amorphous Ga2O3, Ga atom (bonded to 4 O; 2.50 Å from the defect) at interstitial H (charge +1; as a hydroxyl; nearest metals Ga at 2.5 Å, Ga at 2.5 Å, Ga at 2.7 Å, Ga at 2.9 Å and Ga at 3.1 Å); LAK on r²SCAN geometries (remark: such values missed their lab check; a learned potential made the glass); C_Q(⁷¹Ga): 20.4 MHz
amorphous In-Ga oxide (In:Ga = 1:1), Ga atom (bonded to 4 O; 1.94 Å from the defect) at an O vacancy (charge +2; the missing O was bonded to 1 In and 2 Ga; nearest metals Ga at 1.9 Å, Ga at 2.1 Å, In at 2.4 Å, In at 3.4 Å and In at 3.6 Å); r2SCAN meta-GGA (remark: such values missed their lab check; a learned potential made the glass); C_Q(⁷¹Ga): 16.1 MHz; EFG tensor asymmetry: 0.69